Calculations on an O atom (bonded to 1 In, 1 Ga and 1 Zn; 3.74 Å from the defect) at interstitial H (charge +1; as a hydroxyl; nearest metals Zn at 2.6 Å, In at 2.6 Å, In at 2.7 Å, Zn at 2.9 Å and Ga at 3.2 Å) in amorphous InGaZnO4 (cooled at 270 K/ps) with r2SCAN (remark: not checked against measurements; a learned potential made the glass; includes a lasting rearrangement of the glass; without the cell's charged background, about 0.2 eV higher per unit of positive charge; with the core hole its sign may differ) yield an initial-state O 1s core-level binding energy shift relative to the O average in the defect-free film of 0.29 eV and an initial-state contribution to the O 1s binding energy shift, referenced to the same atom with no defect present of 0.02 eV.